DFT results

According to GGA-PBEsol, α-NaN₃ (at a pressure of 4.5 GPa) has an orientationally averaged effective hole mass (harmonic average) of 2.290 mₑ.

According to MACE-MPA-0 (machine-learned potential), HfGeO4 [R-3m] has an arithmetic mean of the Voigt and Reuss shear moduli of 79.67 GPa, an E_VRH of 213.2 GPa, an elastic stiffness c11 of 333.1 GPa, an elastic stiffness c12 of 156.3 GPa, an elastic stiffness c13 of 189.0 GPa and an elastic stiffness c33 of 246.8 GPa.